Crystal, Symmetry, Case, Functional, Result
quaternary Heusler CrFeCoGe, #216, -, PBEsol+SOC, density of electronic states g(E) within roughly 0.2 eV on either side of the Fermi level 0.740 states/eV per atom; maximum atom-resolved spin moment 1.690 μ_B; largest orbital moment magnitude on any atom 0.029 μ_B
monoclinic Y3Sc3AsS5, #8, -, WC, calculated energy gap 0.00 eV
monoclinic C6Br6, #14, -, r2SCAN50, calculated smallest direct gap 6.320 eV
tetragonal Al2CS, #122, -, r2SCAN meta-GGA, calculated energy gap 2.07 eV
InSbSSe2, P3m1, -1% uniaxial strain along [11-20], DFT-LDA, average volume per atom 23.8 Å3/atom
rhombohedral SrBi2HfO6, #146, -, DD-RSH-CAM, calculated smallest direct gap 5.003 eV; median ħω of optical transitions 8.406 eV
Al3B4P5As2, Imm2, +1.5% biaxial strain in the (010) plane, r2SCAN meta-GGA, average volume per atom 16.1 Å3/atom
tetragonal Ba2Sc2O5, #123, at 20 GPa, DFT (PBEsol), B0 194 GPa